Calculated properties

Compound & Case & Method & Remark & Result \\
\hline
Re-for-Ta substitution in amorphous Ta$_4$N & sample mean, one value per site & RPBE on r²SCAN geometries & not checked against measurements; a learned potential made the glass & substitution energy (against bulk Re and bulk Ta) 0.32 eV \\
SiH(CH$_3$)(OH)$_2$ + H$_2$O → SiH(OH)$_3$ + CH$_4$ (gas-phase protonolysis) & - & CCSD(T)//ωB97X-D3(BJ) & the same calculation in ωB97M-V missed its lab check on activation energies & activation enthalpy at 298 K (from separated reactants, singlet path) 160.0 kJ/mol \\
InGaZnO$_4$ (amorphous) & O atom (bonded to 2 In and 2 Ga; to 2 In and 1 Ga without the defect; 2.93 Å from the defect) at an O vacancy with one H 2.6 Å away (charge -1; as H on metal; the missing O was bonded to 1 In, 1 Ga and 1 Zn; the metals nearest to the vacant site are In at 1.5 Å, Ga at 1.6 Å, Ga at 2.6 Å, Ga at 3.5 Å and Ga at 3.6 Å) & r2SCAN & not checked against measurements; a learned potential made the glass; the structure isn't a minimum in HSE06; metals trap two of the electrons, and in HSE06 such forms are almost never as stable as charge +1; without the cell's charged background, about 0.2 eV higher per unit of positive charge; with the core hole its sign may differ & initial-state O 1s binding-energy shift (relative to its element's mean in the defect-free film) -0.62 eV; initial-state O 1s binding-energy shift (relative to the same atom without the defect) 0.03 eV \\
O vacancy with 2 La in place of 2 Hf beside it near the interface of amorphous HfO2 on monolayer MoS2 & in the amorphous HfO$_2$, 1.1 Å away from interface 1 & HSE06+D3(BJ) & one site in one model; the defect moves or rebonds away from this site; a lower structure may be missing; a nearby site is lower; a lower state of another sort isn't counted; a hybrid's energy for a metal is a doubtful reference; not checked against measurements & passivation reaction energy (negative if exothermic) exchanging atoms with double hcp La and hcp Hf (Fermi level at mid-gap of monolayer MoS2) 2.22 eV \\